Simulation summary

Task: estimate the r2SCAN result for a Ga atom (bonded to 4 O; 3.56 Å from the defect) at an O vacancy (charge +2; the missing O was bonded to 2 Ga and 1 Zn; nearest metals Ga at 2.5 Å, Ga at 2.9 Å, Zn at 3.0 Å, Ga at 3.6 Å and In at 3.8 Å) in reduced-density amorphous InGaZnO4 (ρ = 4.75 g cm⁻³) (remark: such values missed their lab check; a learned potential made the glass; the sign means little, as η is near 1).
Answer: gallium-71 quadrupolar coupling C_Q -11.4 MHz and quadrupolar asymmetry 0.99